Crystal	Space group	Case	Method	Atomic volume [Å3/atom]
NiPd2Sn	P4/mmm, #123	-	SOGGA11	15.7
aluminum monosulfide (AlS)	P6_3/mmc, #194	at 1.5 GPa	HSE06+D3	20.9